formula; case; method; remark; minimum Ni–Si bond length [Å]; maximum bond distance r_max(Ni–Si) [Å]; surface–adsorbate Ni–Cl bond length [Å]
bare NiSi(010), in the setting Pnma, whose b is the shortest axis; "surface Ni atom (bonded to 4 Si, and to Cl of the adsorbate; 0.2 Å above the adsorbate-free surface's top heavy atom) beside intact adsorbed SnCl4, coverage 0.89 per nm²"; r2SCAN+rVV10; "the thin slab distorts; the surface is metastable, as it has a lower form; partly dissociated, with a bond stretched by over 18%; at best metastable, as a reacted form is lower"; 2.23; 2.36; 2.33